Calculated properties

trigonal ordered In0.5Al0.5N (No. 156) by RPBE => volume 13.4 Å³ per atom